Computed values

HSE06 gives a Hf atom (bonded to 6 O at 2.02 to 2.47 Å and 1 H at 2.33 Å; bonded to the added H; 4.5 Å into the amorphous HfO2 from the interface) at interstitial H (charge +1; 5.6 Å into the amorphous HfO2 from the interface) in a stack of amorphous HfO2 film on amorphous In3GaZn2O8 (remark: one small model of the interface) an intrinsic-atomic-orbital (IAO) charge of Hf (ground state) of 1.60 e.